Within PBEsol, a (0 1 0)-oriented LiSrAs surface (space group Pnma) (t$_{film}$ = 9.0 Å) is found to have an ionization potential (IP) of 3.1 eV.
Within LDA, the (100) surface of InAlSe2 (space group P-1) (14.8 Å film) is found to have an ionization potential (IP) of 5.0 eV.
Within LDA, a (11$\bar{2}$0)-oriented InAlBP$_3$ surface (space group P3m1) (t$_{film}$ = 9.3 Å) is found to have an ionization potential (IP) of 5.2 eV.
Within PBEsol, a (0 1 0)-oriented BaAgBiSe$_3$ surface (space group P2$_1$/m) (t$_{film}$ = 6.4 Å) is found to have an ionization potential (IP) of 4.6 eV.
The (11$\bar{2}$0) surface plane of Gadox (Gd$_2$O$_2$S) (t$_{film}$ = 3.8 Å) was studied in HSE06, where its ionization potential (IP) equals 5.5 eV.
Within PBEsol+D3(BJ), a (0 1 0)-oriented Hg$_3$Zn$_2$Se$_2$Te$_3$ surface (space group Cm) (t$_{film}$ = 6.5 Å) is found to have an ionization potential (IP) of 5.2 eV.
a (0 1 0)-oriented BiGaSe$_3$ surface (space group P2$_1$/m) (t$_{film}$ = 11.7 Å) was studied in PBEsol (remark: doubtful: the cells may differ in a second way, such as a distortion that only some of them made, so their differences needn't come from the stated change), where its ionization potential (IP) equals 5.4 eV.
The (001) surface of SnN2 (space group Pa-3) (12.7 Å film) was studied in HSE06, where its ionization potential (IP) equals 4.5 eV.
Within r²SCAN, a (0 0 1)-oriented BaMgO$_2$ surface (space group Pnma) (t$_{film}$ = 18.0 Å) is found to have an ionization potential (IP) of 4.9 eV.
The point defect Vac$_{\mathrm{O}}^{0}$ in a sheet of CaOCl (supercell size: 24 atoms) was studied in LDA, where its ionization potential (IP) equals 7.9 eV.
Within LDA, the (010) surface of YAlN2 (space group Pna21) (3.5 Å film) is found to have an ionization potential (IP) of 3.9 eV.
a (1 1 0)-oriented Al$_2$GeTe surface (space group I$\bar{4}$2d) (t$_{film}$ = 14.8 Å) was studied in SCAN, where its ionization potential (IP) equals 5.0 eV.
Within r²SCAN, the (1 0 0) surface plane of scandium sesquisulfide (Sc$_2$S$_3$) (space group Fddd) (t$_{film}$ = 3.7 Å) is found to have an ionization potential (IP) of 6.2 eV.
a (0 1 0)-oriented GaAl$_3$P$_2$Sb$_2$ surface (space group Cm) (t$_{film}$ = 6.2 Å) was studied in HSE06, where its ionization potential (IP) equals 5.6 eV.
Within sX-LDA, an ultrathin sheet of Ge$_4$SSe$_3$ (space group P2$_1$/m) (3-layer) is found to have an ionization potential (IP) of 5.2 eV.
The (010) surface of AuGaTe3 (space group P-1) (6.4 Å film) was studied in mBEEF, where its ionization potential (IP) equals 4.8 eV.